With r2SCAN+rVV10, we obtain for AgAu3TeSe in Cm (remark: doubtful: it includes the strain energy of another functional's geometry) a mixing enthalpy with respect to P4mm Ag4TeSe and P4mm Au4TeSe of -20.20 meV per atom.